{"compound": "Br1 O1 Sc1", "space_group": "#129", "method": "r²SCAN+D4", "calculated density [g/cc]": 4.29, "energy above the convex hull of competing phases [meV/atom]": 42}
{"compound": "Hg1 Ni1", "space_group": "#221", "method": "DFT (r2SCAN)", "calculated density [g/cc]": 14.31, "energy above the convex hull of competing phases [meV/atom]": 240, "energy of cohesion [eV per atom]": 2.31, "DOS at the Fermi level [per eV per atom]": 0.58, "lab value": "Hg1 Ni1 (AuCu (L1_0) type, P4/mmm): density 15.4 g/cm³ (X-ray density, X-ray diffraction)"}
{"compound": "cubic K2SiF6", "space_group": "Fm-3m", "method": "r²SCAN+rVV10", "calculated density [g/cc]": 2.93, "energy above the convex hull of competing phases [meV/atom]": 5, "energy of cohesion [eV per atom]": 4.79, "lab value": "density 2.668 g/cm³ (hieratite, observed)"}
{"compound": "Al1 Au2 Ti1", "space_group": "#225", "method": "DFT (r2SCAN)", "calculated density [g/cc]": 11.81, "energy above the convex hull of competing phases [meV/atom]": 38, "energy of cohesion [eV per atom]": 4.24, "DOS at the Fermi level [per eV per atom]": 0.45}
{"compound": "L10 PtHg", "method": "DFT (r2SCAN)", "calculated density [g/cc]": 18.65, "energy above the convex hull of competing phases [meV/atom]": 84, "energy of cohesion [eV per atom]": 3.07, "DOS at the Fermi level [per eV per atom]": 0.25}
{"compound": "Pt3 Sc2 Si2", "space_group": "#55", "method": "DFT-PBEsol", "calculated density [g/cc]": 11.01, "DOS at the Fermi level [per eV per atom]": 0.17}
{"compound": "Be1 Ca1 Ge1", "space_group": "#187", "method": "DFT (r2SCAN)", "calculated density [g/cc]": 3.46, "energy above the convex hull of competing phases [meV/atom]": 34, "energy of cohesion [eV per atom]": 3.73, "DOS at the Fermi level [per eV per atom]": 0.34}
{"compound": "cubic perovskite CaNiH3", "method": "DFT (r2SCAN)", "calculated density [g/cc]": 3.95, "energy above the convex hull of competing phases [meV/atom]": -24, "energy of cohesion [eV per atom]": 3.27, "DOS at the Fermi level [per eV per atom]": 0.16}
{"compound": "Bi2 Fe1", "space_group": "#140", "method": "DFT (r2SCAN)", "calculated density [g/cc]": 10.98, "energy above the convex hull of competing phases [meV/atom]": 360, "energy of cohesion [eV per atom]": 2.72, "DOS at the Fermi level [per eV per atom]": 0.50}
{"compound": "Cd1 Mg3 S4", "space_group": "#215", "method": "DFT (r2SCAN)", "calculated density [g/cc]": 2.79, "energy above the convex hull of competing phases [meV/atom]": 24, "energy of cohesion [eV per atom]": 3.69}
{"compound": "InTe-II", "method": "r²SCAN+rVV10", "calculated density [g/cc]": 6.79, "energy above the convex hull of competing phases [meV/atom]": 48, "energy of cohesion [eV per atom]": 2.97, "DOS at the Fermi level [per eV per atom]": 0.45, "lab value": "InTe (I4/mcm): density 6.29 g/cm³ (298 K)"}
{"compound": "Cu2 K1 Se4 Ta1", "space_group": "#40", "method": "r²SCAN+rVV10", "calculated density [g/cc]": 5.44, "energy above the convex hull of competing phases [meV/atom]": -2, "energy of cohesion [eV per atom]": 4.37}